Simulation summary

[DFT (PBEsol)] bare (110)-oriented Ta, band of the skeletal bend at CH bonded to two C and two Ta (mixed with the symmetric Ta-C stretch of CH bonded to two C and two Ta; the lower in wavenumber of 2 such; 2 modes per cell) at the reacting site after the step RuCp2 → Ru(C5H5)* + C5H5*, A_cell = 1.2 nm² (remark: not checked against measurements; the product may have lower forms): IR intensity per cell from the dynamic dipole normal to the surface = 0.1 km/mol
[BEEF-vdW on rescaled rev-vdW-DF2 geometries] inward C diffusion step at the RhAl(110) surface terminated by Al and Rh, C areal density 1.3 nm⁻², from the energetically preferred site in the top 2.15 Å to that 2.15–4.3 Å below the surface (remark: not checked against measurements; not the effective barrier, as the route passes a lower minimum that would trap the atom): E_TS − E_IS without zero-point energy = 1.61 eV